First-principles data

compound	system	method	remark	Bader charge on the reacting Mo atom in the transition state [e]	Bader charge on the reacting O atom in the transition state [e]
clean Ru(10-10)	reaction MoO2Cl2 → MoOCl2* + O*, 0.92 nm² cell	r2SCAN+rVV10	r2SCAN+rVV10's magnetism here may be an artefact	1.55	-0.95